A pair of O atoms occupying interstitial sites in Mo (space group Im-3m, cubic) (108-site supercell, 3.87 Å apart, sharing 1 host neighbour, one O beside 4 Mo, one O beside 5 Mo) was studied in r2SCAN meta-GGA, where its change in the relaxation volume on pairing equals 0.1 Å³, its largest displacement of a host atom equals 0.40 Å, its Bader charge of O (the lower of its 2 distinct values) equals -1.26 e, its Bader charge of O (the higher of its 2 distinct values) equals -1.25 e, its shortest O-Mo distance (the lower of its 2 distinct values) equals 1.93 Å and its shortest O-Mo distance (the higher of its 2 distinct values) equals 1.97 Å.
Within r2SCAN meta-GGA, a pair of Mn atoms, each substituting for Ru, in Ru (space group P63/mmc, hexagonal) (96-site supercell, r = 4.25 Å, lattice-site spacing 4.27 Å, 3 shared neighbours of the host, ↑↑ moments) is found to have a change in the relaxation volume on pairing of -0.1 Å³, a largest displacement of a host atom of 0.01 Å, a Bader charge of Mn of 0.68 e, a shortest Mn-Ru distance of 2.64 Å and a displacement of Mn off the lattice site of 0.01 Å.
Within r2SCAN meta-GGA, the H-O interstitial pair in Nb (space group Im-3m, cubic) (3.27 Å pair in a 108-site cell, first shells of 4 Nb for H and 6 Nb for O, 1 host atom common to both) is found to have a change in the relaxation volume on pairing of 0.2 Å³, a largest displacement of a host atom of 0.41 Å, a Bader charge of H of -0.67 e, a shortest H-Nb distance of 1.90 Å, a Bader charge of O of -1.38 e and a shortest O-Nb distance of 2.04 Å.